crystal & case & functional & remark & lower limit of lg(r_TiN(100)/r_SiO$_{2}$) at 150 °C & lower limit of lg(r_TiN(100)/r_SiO$_{2}$) at 250 °C & upper limit of lg(R_TiN(100)/R_SiO$_{2}$) at T = 150 °C & upper limit of lg(R_TiN(100)/R_SiO$_{2}$) at T = 250 °C \\
\hline
clean TiN(100) vs. a-SiO$_{2}$ with 4.1 OH/nm² & initial uptake of tricarbonyl(trimethylenemethane)ruthenium after the inhibitor pivalic acid (100 Pa; a layer with a one-molecule gap in each cell wherever it stays), gas-phase precursor at a pressure of 10 Pa & transition-state theory on r²SCAN+rVV10 (no better than guessing on published processes) & this method missed its lab check on sticking probabilities; first steps on ideal surfaces, not a film's selectivity; one patch of a glass that a learned potential made; the limits are for a further step that takes 1 s or no time; the reference surface relaxed to a lower form; the slab has a lower form; this approach missed its lab check on selectivity; uptake on SiO2 may be too high; uptake on TiN(100) is rough & -22.3 & -20.5 & -12.6 & -9.3 \\